Simulation summary

1. HfTiNbCu (space group P4mm, #99), on the lattice of HfTiNbAu: PBEsol avg. NN distance r_NN 2.814 Å, average Cu-site bond length (14 nearest neighbors) 3.032 Å
2. Sr2CuZnO4 (space group P4/mmm, #123), +2% biaxial strain in the (001) plane, other dimensions held: r2SCAN avg. NN distance r_NN 2.024 Å, minimum first-shell distance around Zn 1.755 Å, distance from Zn to its farthest first-shell neighbor 1.755 Å
3. VMnIrNi (space group Pmmm, #47), +2% uniaxial strain along [100], other dimensions held: r2SCAN (remark: doubtful) avg. NN distance r_NN 2.616 Å, minimum first-shell distance around Ir 2.616 Å, distance from Ir to its farthest first-shell neighbor 2.671 Å
4. Ba3Zr2PbO9 (space group P-3m1, #164), -2.25% biaxial strain in the (0001) plane, other dimensions held: r2SCAN avg. NN distance r_NN 2.238 Å, minimum first-shell distance around O 2.058 Å, distance from O to its farthest first-shell neighbor 2.121 Å
5. KGaF4 (space group P4/mmm, #123): HSE06 (remark: doubtful: two programs disagree under PBEsol) avg. NN distance r_NN 2.060 Å, lattice parameter along the a axis 3.819 Å, c-axis lattice parameter 6.324 Å
6. AgBPbO4 (space group I-4, #82), on the lattice of AgBGeO4: r2SCAN avg. NN distance r_NN 1.628 Å, average Pb-site bond length (4 nearest neighbors) 2.023 Å
7. CaCu2Sn (space group P4/mmm, #123), on the lattice of CaPd2Sn: r2SCAN avg. NN distance r_NN 2.917 Å, average Cu-site bond length (8 nearest neighbors) 2.917 Å
8. W3V (space group Cmcm), on the lattice of Nb3V: PBEsol avg. NN distance r_NN 2.740 Å, average W-site bond length (14 nearest neighbors) 2.959 Å
9. TiIrAgAl6 (space group P4mm), on the lattice of TiIrCuAl6: r2SCAN avg. NN distance r_NN 2.538 Å, average Ag-site bond length (10 nearest neighbors) 2.659 Å
10. Hf3NbC4 (space group P4/mmm, #123), on the lattice of Hf3ZrC4: r2SCAN avg. NN distance r_NN 2.302 Å, average Nb-site bond length (6 nearest neighbors) 2.312 Å
11. MgRh2NiC (space group P4/mmm, #123), -2.4% biaxial strain in the (110) plane, other dimensions held: r2SCAN avg. NN distance r_NN 2.077 Å, minimum first-shell distance around Mg 2.714 Å, distance from Mg to its farthest first-shell neighbor 2.860 Å
12. wurtzite ZnO (space group P63mc), +2.25% shear strain between [0001] and [1-100]: r2SCAN avg. NN distance r_NN 1.975 Å, minimum first-shell distance around Zn 1.975 Å, distance from Zn to its farthest first-shell neighbor 1.980 Å
13. InSb-IV (space group Cmcm, #63), +2.4% uniaxial strain along [001], other dimensions held: PBEsol avg. NN distance r_NN 2.984 Å, minimum first-shell distance around In 3.010 Å, distance from In to its farthest first-shell neighbor 3.607 Å
14. TiZrO4 (space group Pmc2_1, #26), on the lattice of TiGeO4: r2SCAN avg. NN distance r_NN 1.905 Å, average Zr-site bond length (5 nearest neighbors) 2.034 Å
15. PdF3 (space group R-3c), +5.4% shear strain between [1-100] and [11-20]: r2SCAN avg. NN distance r_NN 2.002 Å, minimum first-shell distance around Pd 1.994 Å, distance from Pd to its farthest first-shell neighbor 2.020 Å
16. GaSBr (space group C2/m, #12), on the lattice of AlSBr: HSE06+D3 avg. NN distance r_NN 2.287 Å, average Ga-site bond length (4 nearest neighbors) 2.316 Å
17. LaSc2Al3N6 (space group P3m1, #156), on the lattice of YSc2Al3N6: r2SCAN avg. NN distance r_NN 2.142 Å, average La-site bond length (6 nearest neighbors) 2.464 Å
18. ZnTiN2 (space group I-42d), +3.38% shear strain between [001] and [100]: r2SCAN avg. NN distance r_NN 1.945 Å, minimum first-shell distance around Zn 2.034 Å, distance from Zn to its farthest first-shell neighbor 2.050 Å
19. ScInS2 (space group R-3m, #166), -1.5% biaxial strain in the (0001) plane, other dimensions held: HSE06 avg. NN distance r_NN 2.715 Å, minimum first-shell distance around S 2.577 Å, distance from S to its farthest first-shell neighbor 2.577 Å
20. AgCuIn2Se4 (space group I-4, #82), +4.5% shear strain between [001] and [100]: r2SCAN avg. NN distance r_NN 2.499 Å, minimum first-shell distance around Ag 2.633 Å, distance from Ag to its farthest first-shell neighbor 2.656 Å
21. Ag2InSn3 (space group Fmm2, #42): r2SCAN (remark: doubtful: the k-mesh, or the interpolation on it, may be too coarse) avg. NN distance r_NN 2.966 Å, lattice parameter along the a axis 5.795 Å, b lattice parameter 10.12 Å, c-axis lattice parameter 9.576 Å
22. MgMnNi4Au2N2 (space group I4/mmm), -3% biaxial strain in the (100) plane, other dimensions held: r2SCAN (remark: not the ground state) avg. NN distance r_NN 2.042 Å, minimum first-shell distance around N 1.869 Å, distance from N to its farthest first-shell neighbor 2.027 Å
23. LaPd2SbAs (space group Cmcm, #63), on the lattice of LaMn2SbAs: PBEsol avg. NN distance r_NN 2.655 Å, average Pd-site bond length (8 nearest neighbors) 2.676 Å
24. Ga2Al2N3P (space group Cmm2, #35), +1.5% biaxial strain in the (001) plane, other dimensions held: r2SCAN avg. NN distance r_NN 2.013 Å, minimum first-shell distance around P 2.213 Å, distance from P to its farthest first-shell neighbor 2.244 Å
25. WPtCd (space group P4/nmm), +3% biaxial strain in the (001) plane, other dimensions held: r2SCAN avg. NN distance r_NN 2.789 Å, minimum first-shell distance around Cd 2.884 Å, distance from Cd to its farthest first-shell neighbor 3.411 Å
26. TiBr2 (space group R3m, #160), on the lattice of TiCl2: HSE06+D3 avg. NN distance r_NN 2.523 Å, average Br-site bond length (3 nearest neighbors) 2.524 Å
27. Al2NP (space group Pmn2_1, #31), +3% biaxial strain in the (001) plane, other dimensions held: r2SCAN avg. NN distance r_NN 2.052 Å, minimum first-shell distance around Al 1.951 Å, distance from Al to its farthest first-shell neighbor 2.077 Å
28. Ba2ZrGeO6 (space group Fm-3m), on the lattice of Ba2ZrSnO6: r2SCAN avg. NN distance r_NN 2.206 Å, average Ge-site bond length (6 nearest neighbors) 2.000 Å
29. CuGe2P3 (space group Imm2, #44), on the lattice of CuGe2As3: r2SCAN avg. NN distance r_NN 2.381 Å, average P-site bond length (4 nearest neighbors) 2.428 Å
30. Sr2CoO3 (space group Immm, #71), on the lattice of Ca2CoO3: r2SCAN avg. NN distance r_NN 2.034 Å, average Sr-site bond length (7 nearest neighbors) 2.446 Å
31. TaNi5 (space group Cmmm, #65), -2.25% biaxial strain in the (001) plane, other dimensions held: r2SCAN avg. NN distance r_NN 2.443 Å, minimum first-shell distance around Ta 2.475 Å, distance from Ta to its farthest first-shell neighbor 2.533 Å
32. KTaO3 (space group Pm-3m, #221), +1.5% uniaxial strain along [110], other dimensions held: r2SCAN avg. NN distance r_NN 2.170 Å, minimum first-shell distance around O 1.998 Å, distance from O to its farthest first-shell neighbor 2.013 Å